Simulation summary

With GAM, we obtain for hcp In [P63/mmc] (started as Cmcm) (remark: doubtful) an energy relative to the I4/mmm phase of -3.51 meV per atom.